Simulation summary

| compound | space group | case | method | result |
|---|---|---|---|---|
| ZrMoN2 | P-3m1 | +1% uniaxial strain along [1-100] | PBE+SOC | density of states within about 0.2 eV of the Fermi energy 0.342 states/eV per atom; average electron speed at the Fermi level 3.330 10⁵ m/s |
| NiCu7In4 | P-3m1 | at 8 GPa | DFT-PBEsol | V/N 13.6 Å3/atom |
| L12 La3In | - | (110) biaxial strain, ε_∥ = +2%, ε_⊥ = 0 | DFT-PBE | min. optical phonon freq. at Γ (imag. as negative) 39.68 cm⁻¹ |
| orthorhombic Ag12Sn3Sb | Pmm2, #25 | under uniaxial strain of -0.8% in the [001] direction | DFT (r2SCAN) | density of states within about 0.4 eV of the Fermi energy 0.248 states/eV per atom; total energy per atom referenced to zero strain 0.276 meV atom⁻¹; applied uniaxial stress (σ > 0 for tension) -0.544 GPa |